r2SCANh run on Ag7Ga8MoTe4S12 (P1) finished: cell volume per atom = 23.5 Å³/atom
r2SCAN+U run on Cu3Cr2IrO6 (C2/m) finished: cell volume per atom = 11.3 Å³/atom
r²SCAN run on orthorhombic strontium zirconate (Pnma), interstitial H (remark: may include the filling of a band) finished: binding energy of a single interstitial H atom = -2.53 eV
r²SCAN run on cubic Ag3Sn5P6 (I-43m), neutral Ag vacancy finished: total magnetic moment change ΔM upon vacancy formation = 0.00 Bohr magnetons